[DFT-HSE06] Al1 Au1 Zr1 (space group No. 187): density of states within about 0.4 eV of the Fermi energy = 0.249 states/eV per atom, G_VRH = 81.59 GPa, VRH-averaged elastic modulus E = 204.1 GPa, elastic stiffness coefficient c11 = 260.1 GPa, elastic stiffness coefficient c12 = 104.8 GPa, elastic stiffness coefficient c13 = 79.40 GPa
[rVV10] Hf2PtSeS3Te2 (space group Cm): density of states within about 0.4 eV of the Fermi energy = 0.349 states/eV per atom, ΔH_mix relative to Hf2PtSe4Te2 (Cm) and Hf2PtS4Te2 (Cm) = 6.159 meV/atom
[optB88-vdW] Pt3 Se4 Te2 (space group No. 8): density of states within about 0.4 eV of the Fermi energy = 0.333 states/eV per atom
[DFT (LDA)] Ag1 Au1 Ca2 P2 (space group No. 12): density of states within about 0.4 eV of the Fermi energy = 0.203 states/eV per atom, ΔH_mix relative to CaAuP (P63/mmc) and CaAgP (P63/mmc) = 3.058 meV/atom
[WC] Ca8SnGeP2 (space group I4/mmm): density of states within about 0.4 eV of the Fermi energy = 0.402 states/eV per atom
[MGGAC] Ni2 O5 S7 Ta4 (space group No. 38): density of states within about 0.4 eV of the Fermi energy = 0.173 states/eV per atom, largest on-site spin moment = 1.021 Bohr magnetons
[DFT-r2SCAN] Al2 Cu1 Pd4 Zn1 (space group No. 65): density of states within about 0.4 eV of the Fermi energy = 0.321 states/eV per atom, maximum zone-centre vibrational frequency of the computational cell = 292.3 1/cm, ΔH_mix relative to Pd2CuAl (I4/mmm) and Pd2ZnAl (I4/mmm) = 5.280 meV/atom
[DFT-r2SCAN] Ag1 Al2 Au1 La8 (space group No. 139), +4.5% shear strain between [100] and [001]: density of states within about 0.4 eV of the Fermi energy = 0.966 states/eV per atom, strain-induced change in total energy = 5.055 meV/atom, shear stress component = 1.179 GPa
[DFT (LDA)] Co9 Ta2 Ti1 (space group No. 164), -1.5% biaxial strain in the (0001) plane: density of states within about 0.4 eV of the Fermi energy = 1.211 states/eV per atom
[OFR2] CoGe2 (cobalt digermanide) (space group No. 64), -0.75% biaxial strain in the (001) plane: density of states within about 0.4 eV of the Fermi energy = 0.421 states/eV per atom
[rev-vdW-DF2] Al2 Nb1 Rh1 Ru2 (space group No. 10): density of states within about 0.4 eV of the Fermi energy = 0.270 states/eV per atom
[DFT-r2SCAN] paramontroseite vanadium dioxide, +5.4% shear strain between [001] and [100]: density of states within about 0.4 eV of the Fermi energy = 0.416 states/eV per atom, spin polarization P close to the Fermi level = 99.93 %, largest on-site spin moment = 0.928 Bohr magnetons, strain-induced change in total energy = 4.710 meV/atom, shear stress component = 2.595 GPa
[DFT-r2SCAN] Al6 As4 In1 Sb3 (space group No. 12), at 2 GPa: density of states within about 0.4 eV of the Fermi energy = 0.324 states/eV per atom
[DFT-PBEsol] As1 P1 S4 Sc6 (space group No. 12): density of states within about 0.4 eV of the Fermi energy = 0.424 states/eV per atom, G_VRH = 62.39 GPa, VRH-averaged elastic modulus E = 156.0 GPa, maximum zone-centre vibrational frequency of the computational cell = 342.7 1/cm, ΔH_mix relative to Sc3AsS2 (P-3m1) and Sc3PS2 (P-3m1) = 1.375 meV/atom, Poisson's ratio (Hill) = 0.250
[DFT-r2SCAN] Ta2VN3 (space group P-62c): density of states within about 0.4 eV of the Fermi energy = 0.252 states/eV per atom
[vdW-DF-C09] Cu1 O2 Zn1 (space group No. 123): density of states within about 0.4 eV of the Fermi energy = 0.360 states/eV per atom, maximum zone-centre vibrational frequency of the computational cell = 491.3 1/cm, ΔH_mix relative to ZnO (Fm-3m) and CuO (Fm-3m) = -1.551 meV/atom
[DFT-r2SCAN] Al2 La2 Se1 (space group No. 12): density of states within about 0.4 eV of the Fermi energy = 0.403 states/eV per atom
[DFT-PBEsol] Mo3Mn3Ir3SiGe2 (space group Imm2) (remark: doubtful): density of states within about 0.4 eV of the Fermi energy = 0.386 states/eV per atom, spin polarization P close to the Fermi level = 32.33 %, G_VRH = 103.6 GPa, VRH-averaged elastic modulus E = 273.5 GPa, maximum zone-centre vibrational frequency of the computational cell = 313.0 1/cm, largest on-site spin moment = 2.624 Bohr magnetons
[HSE03] Zr3ZnIn2 (space group P4/mmm): density of states within about 0.4 eV of the Fermi energy = 0.620 states/eV per atom
[WC] Mn1 Ni4 (space group No. 87): density of states within about 0.4 eV of the Fermi energy = 1.375 states/eV per atom, spin polarization P close to the Fermi level = -16.69 %, largest on-site spin moment = 3.033 Bohr magnetons; vs experimental value: Ni0.8Mn0.2 (alloy): ordered moment = 0.98 μB (for Mn, 96 K, in 20 kOe field, neutron diffuse scattering)
[HSEsol] Cd1 Sc2 Sn2 Zn1 (space group No. 38): density of states within about 0.4 eV of the Fermi energy = 0.337 states/eV per atom
[LDA (VWN)] Cr1 Hf6 In3 Nb2 (space group No. 65): density of states within about 0.4 eV of the Fermi energy = 0.909 states/eV per atom
[BEEF-vdW] MnFeCo2Ni8 (space group Fmm2): density of states within about 0.4 eV of the Fermi energy = 1.204 states/eV per atom, spin polarization P close to the Fermi level = -55.07 %, largest on-site spin moment = 3.189 Bohr magnetons, ΔH_mix relative to FeCoNi4 (Pmm2) and MnCoNi4 (Pmm2) = -1.128 meV/atom
[r2SCAN+SOC] Ge1 Nb1 Zr1 (space group No. 139): density of states within about 0.4 eV of the Fermi energy = 0.509 states/eV per atom
[DFT-PBEsol] Cu3InGa2Te6 (space group Cm): density of states within about 0.4 eV of the Fermi energy = 0.182 states/eV per atom, G_VRH = 19.21 GPa, VRH-averaged elastic modulus E = 51.38 GPa, maximum zone-centre vibrational frequency of the computational cell = 224.9 1/cm, ΔH_mix relative to CuGaTe2 (R3m) and CuInTe2 (R3m) = 0.049 meV/atom, Poisson's ratio (Hill) = 0.338
[rVV10] ordered NbS0.75Se1.25 (space group No. 156), -1.2% uniaxial strain along [1-100]: density of states within about 0.4 eV of the Fermi energy = 0.744 states/eV per atom, strain-induced change in total energy = 1.150 meV/atom, σ_uniaxial (tensile > 0) = -1.490 GPa
[DFT-PBEsol] ordered Hf2Se0.5S0.5 (space group No. 38): density of states within about 0.4 eV of the Fermi energy = 0.456 states/eV per atom
[rVV10] Mo2 Te8 Ti1 W1 (space group No. 25): density of states within about 0.4 eV of the Fermi energy = 0.498 states/eV per atom, G_VRH = 22.16 GPa, VRH-averaged elastic modulus E = 55.78 GPa, Poisson's ratio (Hill) = 0.259
[DFT-HSE06] Ir3 Sc2 Ti1 (space group No. 10): density of states within about 0.4 eV of the Fermi energy = 0.303 states/eV per atom
[rev-vdW-DF2] As2 Fe8 P1 Sb1 (space group No. 44): density of states within about 0.4 eV of the Fermi energy = 0.994 states/eV per atom, spin polarization P close to the Fermi level = -47.68 %, largest on-site spin moment = 2.367 Bohr magnetons
[DFT-HSE06] Cu3Au3Ga2 (space group Fmmm) (remark: doubtful: it relaxed to a cell whose proportions differ from the given one's by over 8%): density of states within about 0.4 eV of the Fermi energy = 0.233 states/eV per atom, maximum zone-centre vibrational frequency of the computational cell = 190.6 1/cm, ΔH_mix relative to Cu3Ga (Pm-3m) and Au3Ga (Pm-3m) = -37.44 meV/atom
[DFT-HSE06] As3 Sc4 Te1 (space group No. 65): density of states within about 0.4 eV of the Fermi energy = 0.244 states/eV per atom, G_VRH = 58.61 GPa, VRH-averaged elastic modulus E = 143.8 GPa, maximum zone-centre vibrational frequency of the computational cell = 285.4 1/cm, Poisson's ratio (Hill) = 0.227, longitudinal sound velocity vl (polycrystalline) = 5.681 km s⁻¹